Simulation summary

When a Ga atom (with a share of the trapped electrons; neighbours O at 1.85, 1.92 and 1.94 Å; nearest metal Zn at 2.43 Å; 1.47 Å from the defect) at an O vacancy with one H 2.8 Å away (charge -1; as H on metal; the missing O was bonded to 2 Ga and 1 Zn; the metals nearest to the vacant site are Ga at 1.5 Å, Zn at 1.9 Å, Ga at 2.1 Å, Zn at 3.3 Å and Ga at 3.4 Å) in amorphous Ga-Zn-O with Ga:Zn = 1:1 is calculated with r2SCAN (remark: not checked against measurements; a learned potential made the glass; metals trap two of the electrons; without the cell's charged background, about 0.2 eV higher per unit of positive charge; with the core hole its sign may differ), the initial-state Ga 1s core-level binding energy shift relative to the Ga average in the defect-free film is -0.22 eV and the defect-induced initial-state shift in the Ga 1s binding energy of the same atom is -0.16 eV.

When a Ti atom (bonded to 1 H at 1.74 Å and 6 N at 2.13 to 2.19 Å; bonded to the added H; 2.2 Å into the electrode from the electrode's outer plane) at interstitial H (3.2 Å into the electrode from the electrode's outer plane) in a stack of amorphous SiO2 film with TiN(001) top and bottom electrodes and 1.7 × 10¹⁴ cm⁻² of extra oxygen is calculated with LAK ΔSCF on r2SCAN geometries (remark: atoms' shifts narrowly missed their lab check; one small model of the interface), the Ti 2p3/2 CEBE (zero at EF, scale calibrated to one measured line) is 454.79 eV and the Ti 2p XPS chemical shift from the mean line of the electrode interior in the defect-free stack is -0.18 eV.

We ran RPBE//rev-vdW-DF2 on TaF5 on Si-terminated TaSi2(10-12) with 7.9 Cl atoms per nm² preadsorbed (1.53 nm² cell) (remark: the same calculation in rev-vdW-DF2 missed its lab check on clean surfaces; the surface itself rearranges; the layer rearranges into a lower form than its reference; may include a further rebuilding of the surface; it binds differently on the clean surface) and found that its change in E_ads with respect to the pristine surface (positive = less strongly bound) is 0.23 eV.

When CF2 on the (001) face of fluorinated monoclinic ZrO2 with 7.5 bridging F/nm² (coverage 0.93 per nm², intact) is calculated with r2SCAN+rVV10, the length of the shortest adsorbate-to-surface F-Zr bond is 2.36 angstrom, the length of the shortest adsorbate-to-surface C-Zr bond is 2.24 angstrom, the length of the shortest adsorbate-to-surface C-O bond is 1.38 angstrom and the largest C-F bond length change upon adsorption is 0.182 angstrom.

We ran PBEsol with a finer k-mesh on r2SCAN+rVV10 geometries on a shorted MIM capacitor with a wurtzite Al0.67Sc0.33N(0001) dielectric and Mo(110) electrodes (8 cation planes thick, ordered alloy with zigzag chains of the rarer cation, bcc Mo strained to fit the film, abrupt single-domain model, with 1/3 N added for each outermost cation at its top interface, polarized away from the top interface) (remark: not checked against measurements; an electrode reconstructed; includes any change in the interface's reconstruction) and found that its uncorrected N incorporation energy at the stoichiometric interface, referenced to N2 at 0 K is -1.13 eV per N added.

We ran HSE06 on r2SCAN geometries on an O atom (bonded to 3 In and 1 Zn at 2.07 to 2.29 Å) in amorphous indium gallium zinc oxide with an atomic ratio of In:Ga:Zn = 5:1:3 (defect-free, quenched sample 6) (remark: such values missed their lab check; a learned potential made the glass) and found that its ¹⁷O quadrupole coupling constant (C_Q) is 3.96 MHz.

We ran rev-vdW-DF2 on atomic Cl adsorbed on Si-terminated C54-TiSi2(111) precovered with 5.9 I per nm² (1.36 nm² cell) (remark: this method missed its lab check on clean surfaces; the surface itself rearranges; the layer has a lower arrangement that the search missed) and found that its adsorption energy E_ads (negative = bound) is -3.31 eV and its change in E_ads with respect to the pristine surface (positive = less strongly bound) is -0.02 eV.

When an added In atom in a-Ru50Zr50 (relaxed from the largest voids, mean over sites) is calculated with r2SCAN (remark: a learned potential made the glass), the electrons lost by In at its resting site (Bader analysis) is -0.38 e, the Bader volume of In at its equilibrium site is 21.8 Å^3, the In magnetic moment at the energy minimum is 0 μB and the nearest-neighbor distance of In in the relaxed structure is 2.77 angstrom.

When tetragonal (P42/nmc) Hf0.5Zr0.5O2 co-doped with 6.25 at.% Y and 6.25 at.% Ta (cation basis) (clamped to the polar phase's (001) plane at 0% biaxial strain, in its own lowest orientation, one quasi-random Hf14Zr14Y2Ta2O64 cell) is calculated with r2SCAN+rVV10 (remark: this method missed its lab check), the total energy relative to the ferroelectric orthorhombic (Pca2_1) film is 41.9 meV per formula unit.

When zinc blende Zn0.67Mg0.33O with La on 4.17% of the cation sites and compensating vacancies on 2.08% of the cation sites (stress-free, one quasi-random Zn29Mg16La2O48 cell) is calculated with LDA (remark: not checked against measurements), the a-axis lattice constant is 4.525 angstrom.

We ran r2SCAN on HSE06 geometries on Mo_In in c-indium oxide (charge +1, spin 1, on the In site with 6 O at a mean 2.19 Å, about C2 symmetry, nucleus: In with 6 O at 2.17 to 2.27 Å, 3.38 Å from the atom with the most spin, mean of 2 alike) (remark: the isotropic part lacks core polarization) and found that its A_iso(¹¹⁵In) is 144 MHz and its anisotropic ¹¹⁵In hyperfine interaction constant b (A∥ = a + 2b) is 1.54 MHz.

When gas-phase ligand exchange between SiH2I2 and TiCl4 to form SiHClI2 and TiHCl3 is calculated with PW6B95-D3(BJ)//ωB97X-D3(BJ) (remark: not checked against measurements; part of the path wasn't followed, so the barrier may be higher), the enthalpy of the singlet transition state relative to the separated reactants at 298 K is 95.4 kJ/mol.

When the band of the wag of SiH2 bonded to N and O (mixed with the C-C stretch of CH3 bonded to C; one mode per cell) at the reacting site after the step O-SiMe3* + SiH2(NEt2)2 → O-SiH2(NEt2)* + SiMe3(NEt2) (earlier: SiMe3(NMe2) binds at O-H and loses NMe2 as HNMe2) on α-cristobalite SiO2(101) with 4.9 single silanols per nm² (1.6 nm² cell) is calculated with r2SCAN+rVV10 (remark: not checked against measurements; the product may have lower forms), the absolute IR intensity A per cell (E-field perpendicular to the surface) is 16 km/mol.

When the decomposition of TaBr* to Ta* and Br* on the (110) surface of Al3Ta, Al-terminated and precovered with 6.5 Al per nm² (1.4 nm² cell) is calculated with harmonic transition-state theory on RPBE//rev-vdW-DF2 (remark: an adsorbed state may be short-lived; the barrier may be too high, as the path starts above the reactants' lowest state; the surface itself rearranges), the lg(k_rev/s⁻¹) at 300 °C, site-normalised, unit coverages is 10.6.

When amorphous gallium zinc oxide (2:1 Ga:Zn) with one O replaced by F is calculated with HSE06 (relaxed in HSE06) (remark: a learned potential made the glass; not checked against measurements), the standard deviation over sites of the Fermi level, counted upwards from the conduction band minimum, at which the ion takes two electrons and parts into a neutral O vacancy and a distant ion (charge +1) is 0.21 eV.

When the product complex of the gas-phase protolysis Hf(N(CH3)2)3Cp + HCOOH → Hf(N(CH3)2)3(HCOO) + CpH (singlet) is calculated with ωB97X-D3(BJ), the interatomic distance R(Hf-C) for the bond cleaved during the reaction is 3.22 angstrom, the MBO(Hf–C) for the bond broken during the reaction is 0.20, the interatomic distance R(H-O) for the bond cleaved during the reaction is 2.66 angstrom, the MBO(H–O) for the bond broken during the reaction is 0.00, the r_Hf–O (bond formed during the reaction) is 2.26 angstrom and the MBO of the Hf–O bond that forms in the reaction is 0.95.

When Rh(100) with adsorbed NH3 is calculated with detailed balance with unit sticking on r2SCAN+rVV10//rev-vdW-DF2 (remark: the same calculation in rev-vdW-DF2 missed its lab check on binding energies), the desorption rate constant at 200 °C, log10(k/s⁻¹) is 2.2, the desorption rate constant at 300 °C, log10(k/s⁻¹) is 4.3 and the desorption rate constant at 400 °C, log10(k/s⁻¹) is 5.8.

When the recoil ejection of In from the surface of uncovered In0.5Ga0.5As(110) substrate (kick along the outward normal to the In atom, which has 3 In-As bonds to the surface and lies 0.71 Å below the highest atom, 1.46 nm² cell at 0 K) is calculated with r2SCAN+rVV10 on r2SCAN geometries (remark: not checked against measurements), the rigid dissociation energy for loss of neutral In (no atoms relaxed) is 5.56 eV.

We ran harmonic transition-state theory on optB88-vdW//rev-vdW-DF2 on the reaction Al(C2H5)3* → Al(C2H5)2* + C2H5* on Al/Sc-terminated Al3Sc(111) precovered with 2.5 (MeCp) per nm² (2.03 nm² cell) (remark: the same calculation in rev-vdW-DF2 missed its lab check on clean surfaces' barriers; the layer rearranges into a higher form than its reference, and a lower one may exist; may include a further rebuilding of the surface; any barrier to entering the layer is left out; may be too fast, as any rise to the separated fragments isn't counted) and found that its base-10 logarithm of the reaction probability per incident gas molecule at 300 °C, if not blocked by the layer is -9.5.

We ran HSE06 on the H interstitial near the Al2O3/4H-SiC(0001) interface (2.4 Å into the amorphous Al2O3 from interface 2, the C face, (000-1), of 4H-SiC against Al2O3, bonded to 1 O at charge +1, bonded to 2 Al at charge -1, Fermi level at the VBM of 4H-SiC, against H2 molecules) (remark: one site in one model; its depth differs with its charge; not checked against measurements) and found that its formation energy of the +1 charge state is -1.46 eV and its formation energy of the -1 charge state is 2.11 eV.

We ran ωB97M-V//ωB97X-D3(BJ) on the gas-phase dissociation SeH(NHtBu)⁺ → SeH + NHtBu⁺ (rearranged) (remark: not checked against measurements; the ion is at best metastable) and found that its dissociation energy D_0 is -0.59 eV.

When a regular Si-Si bond with added OH near the interface of nitrided SiO2 on Si(001) (1.2 Å into the Si from interface 1) is calculated with HSE06 (remark: one site in one model; its rebonding leaves an atom further out short of a bond; the defect moves or rebonds away from this site), the net spin moment, q = 0 is 1 μB and the highest Hirshfeld atomic spin density, on Si, q = 0 is 0.51 μB.

We ran r2SCAN+rVV10 on a surface Al atom (bonded to 6 Ru and 2 Al, and to Ru of the adsorbate; 0.1 Å below the adsorbate-free surface's top heavy atom; one of 2 alike) beside intact adsorbed RuCp2 on bare, unpassivated (110) RuAl (coverage 1.00 per nm²) (remark: partly dissociated, with a bond stretched by over 18%; at best metastable, as a reacted form is lower) and found that its shortest Al–Ru bond length is 2.50 angstrom, its largest bond length d(Al–Ru) is 2.66 angstrom, its shortest Al–Al bond length is 2.85 angstrom, its max. Al-Al bond distance is 2.89 angstrom and its length of the Al-Ru bond to the adsorbed species is 2.55 angstrom.

When the reaction CH3OH* → CH3* + OH* on Al-terminated Ni2Al3(10-11) is calculated with rev-vdW-DF2, the C-O bond length in the transition state (breaking bond) is 2.06 angstrom, the ν‡ (magnitude of the imaginary frequency, fixed slab) is 390 cm-1, the net Bader charge of the adsorbate at the transition state is -0.60 e and the ZPE(TS) − ZPE(reactant state) is -0.16 eV.

When the (Mg_Hf + C_O) complex in monoclinic hafnium oxide (charge +1, spin 1/2, on the O site with 3 Hf at a mean 2.08 Å, about C1 symmetry, nucleus: O with 1 C at 1.41 Å, 2 Hf at 2.22 to 2.42 Å and 1 Mg at 2.34 Å, 1.41 Å from the atom with the most spin) is calculated with PBEsol on HSE06 geometries, the ¹⁷O Fermi contact term is -11.2 MHz, the electron–nuclear dipolar coupling constant T for ¹⁷O (A∥ = A_iso + 2T) is -20.0 MHz, the ¹⁷O NQCC is -7.24 MHz and the ∫(ρ↑ − ρ↓) dV over the atom's Voronoi cell is 0.119 electrons.

When the (Y_Al + La_Al) complex in α-alumina (in its lowest form at each charge) is calculated with r2SCAN (remark: the supercell may bias an open shell's anisotropy; not checked against measurements), the change in formation energy per unit tensile biaxial strain in the (001) plane for charge state +2 with the Fermi level at the valence band maximum is -841 meV/%, the strain sensitivity of the defect formation energy under [100] uniaxial tensile stress, signed minimum over orientations (q = +2, Fermi level at VBM) is -318 meV/% and the maximum strain derivative of the defect formation energy over orientations, uniaxial tension along [100], charge state +2, Fermi level at the VBM is -273 meV/%.

When an O atom (bonded to 1 In and 3 Zn; 2.99 Å from the defect) at an O vacancy (charge 0; the missing O was bonded to 2 In and 1 Zn; nearest metals In at 1.6 Å, Zn at 1.6 Å, In at 2.1 Å, Zn at 2.9 Å and Zn at 3.2 Å) in amorphous In-Zn-O with In:Zn = 1:2 is calculated with HSE06 on r2SCAN geometries (remark: such values missed their lab check; a learned potential made the glass; the sign means little, as η is near 1), the ¹⁷O quadrupole coupling constant (C_Q) is -1.37 MHz.

We ran HSE06 on Ca on Si's site in 4H-SiC [P63mc] (4H polytype, charge 0, spin 1, on the quasi-cubic site of Si, about Cs symmetry, nucleus: Si with 4 C at 1.85 to 1.88 Å, 1.85 Å from the atom with the most spin, mean of 2 alike) (remark: the isotropic part lacks core polarization) and found that its isotropic hyperfine constant a(²⁹Si) is 13.9 MHz and its ²⁹Si anisotropic HFCC A_aniso (A∥ = A_iso + 2A_aniso) is -0.17 MHz.

When vanadium in an interstitial position complexed with gold at a substitutional site in silicon (Si) (charge +1, spin 1/2, about C2v symmetry, nucleus: Si with 3 Si at 2.35 to 2.39 Å, 1 V at 2.43 Å and 1 Au at 2.46 Å, 2.43 Å from the atom with the most spin, mean of 2 alike) is calculated with PBEsol on HSE06 geometries (remark: the ground state is unsure; may be spin-contaminated), the ∫(ρ↑ − ρ↓) dV over the atom's Voronoi cell is -0.029 electrons.

We ran DD-RSH-CAM on Mo on Zn's site in Zn2SnO4 [P4122] (on the 4a site with 6 O neighbours at a mean 2.13 Å) (remark: a lower state may be missing; less sure for a partly filled d or f shell; the host's gap may be too wide) and found that its (+4/+3) transition level above the valence band is 1.39 eV, its (+4/+3) transition level below the conduction band is 3.39 eV, its (+3/+2) triple donor level above the valence band is 2.21 eV, its (+3/+2) triple donor level below the conduction band is 2.56 eV, its (+2/+1) double donor level above the valence band is 3.12 eV and its (+2/+1) double donor level below the conduction band is 1.66 eV.

When the etch step PF3(g) → F (on 1 Ga) + PF2 (on 1 As) (PF3 breaking its P-F bond) on bare GaAs(110) (1.35 nm² cell) is calculated with r2SCAN+rVV10 (remark: its k-points omit Γ, so the gap may be too wide), the calculated initial thin-slab band gap including surface states is 1.69 eV, the calculated HOMO–LUMO gap of the thin slab at the transition state, including surface states is 1.65 eV and the calculated HOMO–LUMO gap of the thin slab with the reaction products adsorbed, including surface states is 1.67 eV.

When a single Mg atom adsorbed on clean InAs(110) is calculated with transition-state theory on r2SCAN+rVV10 (remark: this method missed its lab check on barriers; the adatom is metastable, as it's lower once it enters or rearranges the surface), the hopping rate per path in the second easiest direction at 25 °C is 6e-08 s⁻¹, the hopping rate per path in the second easiest direction at 100 °C is 0.00067 s⁻¹, the hopping rate per path in the second easiest direction at 250 °C is 28 s⁻¹ and the hopping rate per path in the second easiest direction at 400 °C is 10000 s⁻¹.